Computed values

Formula & Symmetry & Functional & Valence-band hole effective mass within the ab plane [m0] & m$_h$* along c [m0] \\
\hline
BiCaFrCl$_6$ & #149 & r2SCAN+rVV10 & 11 & 22 \\